bare Pt(111), C atom (bonded to 3 H and C) of intact adsorbed EtOH, coverage 0.94 per nm² | r2SCAN+rVV10 | distance from C to its nearest bonded H neighbour 1.09 Å | longest C–H bond 1.10 Å | bond distance R(C–C) 1.50 Å | height above the topmost non-hydrogen atom of the adsorbate-free surface 3.3 Å
bare AlN(10-10), C atom (in C2H6N; bonded to 3 H and N; C-N 1.46 Å) of the adsorbed product of the step Ti(NMe2)4 → Ti(NMe2)3* + NMe2*, coverage 1.08 per nm² | r2SCAN+rVV10 (remark: the product may have lower forms) | distance from C to its nearest bonded H neighbour 1.08 Å | longest C–H bond 1.10 Å | height above the topmost non-hydrogen atom of the adsorbate-free surface 2.6 Å
bare Co(0001), C atom (bonded to 3 H and N; one of 6 alike) of intact adsorbed SiH(NMe2)3, coverage 1.19 per nm² | r2SCAN+rVV10 (remark: at best metastable, as a reacted form is lower) | distance from C to its nearest bonded H neighbour 1.09 Å | longest C–H bond 1.10 Å | d(C–N) 1.45 Å | height above the topmost non-hydrogen atom of the adsorbate-free surface 3.9 Å
hydroxylated hexagonal La2O3(0001), with 10.0 OH per nm², C atom (in C9H24HfN3; bonded to 2 H, N and C; one of 3 alike) of the adsorbed product of the step O-H* + Hf(NEtMe)4 → O-Hf(NEtMe)3* + HNEtMe, coverage 0.83 per nm² | r2SCAN+rVV10 (remark: one of several forms of this termination; the surface is metastable, as it has a lower form; the product may have lower forms) | distance from C to its nearest bonded H neighbour 1.10 Å | longest C–H bond 1.11 Å | d(C–N) 1.44 Å | bond distance R(C–C) 1.53 Å | height above the topmost non-hydrogen atom of the adsorbate-free surface 2.2 Å
(111)-oriented CoSi2 with a bare surface ending in the atomic planes Si, Co, Si, C atom (in a molecule with no bond to the surface; bonded to 2 H, C and Ga; one of 3 alike) of intact adsorbed GaEt3, coverage 0.91 per nm² | r2SCAN+rVV10 (remark: at best metastable, as a reacted form is lower) | distance from C to its nearest bonded H neighbour 1.09 Å | longest C–H bond 1.10 Å | bond distance R(C–C) 1.52 Å | d(C–Ga) 2.01 Å | height above the topmost non-hydrogen atom of the adsorbate-free surface 2.9 Å
α-cristobalite SiO2(101) slab with single (Q3) silanols at a coverage of 4.9 nm⁻², C atom (in C9H17N2O3Ti; bonded to 3 H and N; one of 4 alike) of the adsorbed product of the step O-Ti(C5H5)(NMe2)2* + O3 → O-Ti(NMe2)2(C5H5O3)* (earlier: TiCp(NMe2)3 binds at O-H and loses NMe2 as HNMe2), coverage 0.61 per nm² | r2SCAN+rVV10 (remark: the product may have lower forms) | distance from C to its nearest bonded H neighbour 1.09 Å | longest C–H bond 1.10 Å | d(C–N) 1.45 Å | height above the topmost non-hydrogen atom of the adsorbate-free surface 2.0 Å
pristine iridium (111) substrate, C atom (bonded to 3 H and N; C-N 1.44 Å) of intact adsorbed Al(NMe2)3, coverage 0.98 per nm² | r2SCAN+rVV10 | distance from C to its nearest bonded H neighbour 1.09 Å | longest C–H bond 1.10 Å | height above the topmost non-hydrogen atom of the adsorbate-free surface 3.7 Å
hydroxylated wurtzite ZnO(0001), with 5.6 bridging OH per nm², C atom (bonded to 3 H and N; C-N 1.45 Å; one of 4 alike) of intact adsorbed Hf(NMe2)4, coverage 0.92 per nm² | r2SCAN+rVV10 (remark: the slab has an unscreened polarization field; a bond of the surface opens) | distance from C to its nearest bonded H neighbour 1.09 Å | longest C–H bond 1.10 Å | height above the topmost non-hydrogen atom of the adsorbate-free surface 4.4 Å
pristine nickel (111) substrate, C atom (in C6H18N3Ti; bonded to 3 H and N; one of 6 alike) of the adsorbed product of the step Ti(NMe2)4 → Ti(NMe2)3* + NMe2*, coverage 1.20 per nm² | r2SCAN+rVV10 (remark: the product may have lower forms) | distance from C to its nearest bonded H neighbour 1.09 Å | longest C–H bond 1.10 Å | d(C–N) 1.45 Å | height above the topmost non-hydrogen atom of the adsorbate-free surface 4.8 Å
pristine tungsten (110) substrate, C atom (in C6H14N; bonded to 3 H and C; one of 4 alike) of the adsorbed product of the step SiH3(NiPr2) → SiH3* + NiPr2*, coverage 0.88 per nm² | r2SCAN+rVV10 (remark: the product may have lower forms) | distance from C to its nearest bonded H neighbour 1.09 Å | longest C–H bond 1.10 Å | bond distance R(C–C) 1.53 Å | height above the topmost non-hydrogen atom of the adsorbate-free surface 3.3 Å
Ru(0001) with a quarter monolayer of atomic oxygen adsorbed at hcp hollows in a (2×2) arrangement, C atom (in C2H5; bonded to 2 H and C, and to 2 Ru of the surface) of reacted ZnEt2 (split into C2H5Zn (on Ru) and C2H5 (on Ru)), coverage 0.57 per nm² | r2SCAN+rVV10 (remark: other products may be lower) | distance from C to its nearest bonded H neighbour 1.10 Å | longest C–H bond 1.12 Å | bond distance R(C–C) 1.51 Å | shortest C(adsorbate)–Ru(surface) bond length 2.18 Å | longest C–Ru bond length to the surface 2.41 Å | height above the topmost non-hydrogen atom of the adsorbate-free surface 0.8 Å
pristine molybdenum (110) substrate, C atom (bonded to 3 H and C; one of 6 alike) of intact adsorbed W(NtBu)2(NMe2)2, coverage 0.65 per nm² | r2SCAN+rVV10 (remark: partly dissociated, with a bond stretched by over 18%; at best metastable, as a reacted form is lower) | distance from C to its nearest bonded H neighbour 1.09 Å | longest C–H bond 1.11 Å | bond distance R(C–C) 1.54 Å | height above the topmost non-hydrogen atom of the adsorbate-free surface 3.1 Å
hydroxylated anatase TiO2(001), with 4.7 terminal OH per nm², C atom (in C6H16N2Ti; bonded to 3 H and N; 2.3 Å above the adsorbate-free surface's top heavy atom) of the adsorbed product of the step O-H* + O-Ti(NEtMe)3* → (O)2Ti(NEtMe)2* + HNEtMe (earlier: Ti(NEtMe)4 binds at O-H and loses NEtMe as HNEtMe), coverage 0.78 per nm² | r2SCAN+rVV10 (remark: the real surface's full reconstruction is left out; the product may have lower forms) | distance from C to its nearest bonded H neighbour 1.09 Å | longest C–H bond 1.10 Å | d(C–N) 1.45 Å